Simulation summary

Formula & Case & Functional & Remark & C_Q(¹⁷O) [MHz] \\
\hline
a-InGaZnO4 obtained at a quenching rate of 270 K ps⁻¹ & O atom (bonded to 2 In, 1 Ga and 1 Zn; to 2 In and 1 Ga without the defect; 3.73 Å from the defect) at an O vacancy holding one H (charge +1; as H on metal; the missing O was bonded to 1 In and 2 Zn; nearest metals Zn at 1.8 Å, In at 2.2 Å, Zn at 2.3 Å, In at 2.8 Å and Ga at 3.1 Å) & LAK on r²SCAN geometries & such values missed their lab check; a learned potential made the glass; includes a lasting rearrangement of the glass & 4.84 \\